First-principles data

formula	symmetry	system	measured	functional	result
RbNaTiSe3	C2/c	-	-	HSE06	calculated E_gap 1.75 eV
MgBeGeSe4	I-4	-	-	r2SCAN+rVV10	calculated E_gap 2.04 eV
ZrGeTe3Se	Cmc21	-	-	r2SCAN+rVV10	electron effective mass for density of states calculations 0.97 m₀; smallest principal value of the conduction-band effective mass tensor 0.41 m₀; heaviest principal electron mass 0.87 m₀; vertical energy gap from the conduction band edge to the next band up 0.00 eV; DOS effective mass m_d* for holes 0.63 m₀; hole effective mass in the lightest direction 0.46 m₀
SrHfZrSnO6	R3	-	-	r2SCAN+rVV10	atomic volume 14.0 A^3/atom
dreyerite (BiVO4)	-	-	-	HSE06 with spin-orbit coupling	energy gap E_g from the HSE06 hybrid functional with spin–orbit interaction 3.47 eV; valence-band-edge spin splitting calculated with HSE06 0.000 meV; VBM Rashba splitting coefficient calculated with HSE06 0.00 eV Å; conduction-band-edge spin splitting calculated with HSE06 0.000 meV; HSE06 conduction-band-edge Rashba constant 0.00 eV Å; ΔE_valley (VBM, HSE06) 0.000 meV
Zr3Hg	Pm-3n	wavelength: 633, thickness: 10	-	PBEsol	minimum plasma frequency over polarization directions 3.70 eV; ratio of the second-largest to the largest principal plasma energy 1; reflectance R at λ = 633 nm 70 %; plasmonic FOM (−Re ε/Im ε) at 633 nm 0.68; L* 84; a* (CIE 1976 L*a*b*) 4
TlSnTeCl	R3m	-	-	r2SCAN	atomic volume 33.8 A^3/atom
Cu2ZnZrTe4	P-42m	-	-	r2SCAN, of the electrons alone	optical index n 2.817; optical birefringence 0.057
Ca2Y3Ge3	P63/mcm	-	-	r2SCAN	formation enthalpy -0.85 eV/atom
orthorhombic LaYO3	Pnma	-	-	r2SCAN	atomic volume 15.3 A^3/atom
MgZn2As2	P-3m1	-	-	r2SCAN+rVV10	formation enthalpy -0.43 eV/atom
Rb4CdBr6	R-3c	-	-	r2SCAN+rVV10	maximum zone-center phonon frequency without the nonanalytic correction 138 cm⁻¹; phonon frequency ω of the strongest Raman-active mode with 120 < ω < 400 cm⁻¹ 138 cm⁻¹; dS/dΩ of the strongest Raman line within 120–400 cm⁻¹ 90.8 10⁻⁹ per cm and steradian; total Raman efficiency S_tot in the 120–400 cm⁻¹ window without LO lines 90.8 10⁻⁹ per cm and steradian; integrated intensity of the strongest Raman peak between 120 and 400 cm⁻¹ relative to the whole spectrum 58 %
IrP2	P21/c	-	density = 9.32 g/cm³ (300 K)	r2SCAN	theoretical density 9.22 g/cm3; energy above the lowest-energy combination of other phases -137 meV per atom; crystal binding energy relative to isolated atoms 5.46 eV/atom
TaReO6	P4	-	-	r2SCAN	calculated lowest direct bandgap 1.29 eV
Pd2GaSb	Pmn21	-	-	r2SCAN	solar absorption efficiency of a flat surface 33 %; plasmonic FOM (−Re ε/Im ε) at 633 nm 0.60; reflectance R at λ = 633 nm 68 %; light transmittance τ_v of a layer of thickness 10 nm under daylight illumination 23 %; reflectance difference between polarizations at 633 nm 11 points; ⟨ε_2^inter⟩ (λ = 800–2500 nm) 52.6
WGaAl4	P6322	-	-	r2SCAN	formation enthalpy -0.10 eV/atom
MoOsB4	Pmma	-	-	r2SCAN	magnetic moment 0.00 μB/atom
Ra2SrCl6	P-3m1	-	-	r2SCAN	ε_∞ 2.77
Nd3CuSnS7	P63	-	-	r2SCAN	atomic volume 22.8 A^3/atom
CsCl-type CsF	Pm-3m	-	-	r2SCAN	magnetic moment 0.00 μB/atom
ZnCo2O4	Fd-3m	-	-	r2SCAN+U	C_V/V (r2SCAN+U, harmonic, T = 298 K) 3.00 MJ/(m³·K)
ZnCN2	I-42d	-	-	HSE06	calculated lowest direct bandgap 5.30 eV
Ca3V2O8	C2/m	-	Ca3V2O8 (R3c): optical gap = 3.5 eV (fundamental absorption boundary, optical absorption)	HSE06	calculated lowest direct bandgap 5.25 eV
Sc3PdC4	Immm	-	-	r2SCAN	magnetic moment 0.00 μB/atom
rock-salt CoO	Fm-3m	-	formation enthalpy = -237.9 kJ/mol, or -1.233 eV/atom	r2SCAN+U	formation enthalpy -1.23 eV/atom
scheelite-type YAsO4	-	-	YAsO4 (chernovite, I41/amd): density = 4.866 g/cm³ (single crystal, calculated from X-ray cell)	r2SCAN	theoretical density 5.41 g/cm3; energy above the lowest-energy combination of other phases 7 meV per atom; crystal binding energy relative to isolated atoms 5.67 eV/atom
GaZr2GeTe2	P-4m2	-	-	r2SCAN	smallest principal value of the phonon-limited resistivity tensor at 300 K 18.35 micro-ohm cm; ρ_max/ρ_min over crystal directions 3.39; Ziman resistivity ρ_e-ph at T = 77 K (r²SCAN) 3.74 micro-ohm cm; phonon-limited temperature coefficient of resistivity α (r2SCAN, 300 K) 0.36 % per K; Drude relaxation time at 300 K (r2SCAN) 17.5 fs; ħω_p (r²SCAN) 3.42 eV
AgBr2	C2/m	-	-	LDA	atomic volume 25.3 A^3/atom
KCO2(NO3)	P1	-	-	HSE06	calculated E_gap 5.39 eV
Sr2BiScO6	R-3	-	-	a symmetry test for piezoelectricity	maximum energy harvesting figure of merit e31,f²/ε 0.0 GPa; hydrostatic piezoelectric coefficient d_h 0.0 pC/N; maximum shear piezoelectric coefficient 0.0 pC/N; maximum thickness-shear electromechanical coupling coefficient k² 0.0 %
K4Mg4H3F9	Pm-3n	-	-	r2SCAN	theoretical density 2.80 g/cm3; energy above the lowest-energy combination of other phases 12 meV per atom; crystal binding energy relative to isolated atoms 4.02 eV/atom
LaIn2I5	P21/m	-	-	r2SCAN+rVV10	energy separation between the highest and second-highest valence bands at the VBM k-point 0.19 eV; minimum energy separation to the next conduction band for states near the CBM 0.01 eV; smallest separation ΔE_min to the next band for near-edge hole states 0.00 eV; magnitude of the exchange splitting of the conduction band edge 0.00 eV; splitting between the spin-up and spin-down valence band maxima 0.00 eV; average in-plane m_h* 0.34 m₀